Calculated properties

[DFT (PBEsol)] Zr4CuZnGa2 (R-3m, no. 166): ΔHf = -0.4 eV atom⁻¹
[PET-OMat-S (machine-learned potential)] Mn8V3CrIr4 (Pm-3m, no. 221): ΔHf = -0.2 eV atom⁻¹